DFT results

[DFT (PBEsol)] PtK2SeS [Pmmm], superlattice period 1 + 1: electron effective mass = 0.56 m_e
[DFT (LDA)] Ni2RuPdGe2Si2 [Pm], superlattice period 1 + 1: computed bandgap energy = 0.00 eV
[PBE+D3(BJ)] GaInS2, ultrathin sheet, bilayer, 180° twist, S on top of In: cell parameter a = 3.726 Å, average nearest-neighbor distance ⟨dNN⟩ = 2.446 Å, thickness d from the bottommost to the topmost atom = 12.90 Å, spacing d between monolayer centers in the bilayer = 7.952 Å
[DFT (PBEsol)] Ni2BC [Pmma], superlattice period 1 + 1: crystal density = 7.447 g cm⁻³, average nearest-neighbor distance ⟨dNN⟩ = 1.832 Å, cell parameter a = 2.603 Å, unit-cell parameter b = 3.302 Å, c-axis lattice parameter = 7.273 Å, average bond length from B to its 2 closest atoms = 1.730 Å
[DFT (PBEsol)] NiCoHf [Imma], superlattice period 1 + 1: total magnetic moment per atom = 0.11 Bohr magnetons per atom
[PBE+D3(BJ)] InS, ultrathin sheet, bilayer, 180° twist, S on top of In: cell parameter a = 3.863 Å, average nearest-neighbor distance ⟨dNN⟩ = 2.529 Å, thickness d from the bottommost to the topmost atom = 13.28 Å, spacing d between monolayer centers in the bilayer = 8.106 Å
[DFT (PBE)] PdCo [P-6m2], superlattice period 1 + 1: cell volume per atom = 13.4 Å3/atom
[PET-OMat-S (machine-learned potential)] Ni3Cu3Ir2 [P2/m], superlattice period 3 + 3: formation energy = 0.07 eV/atom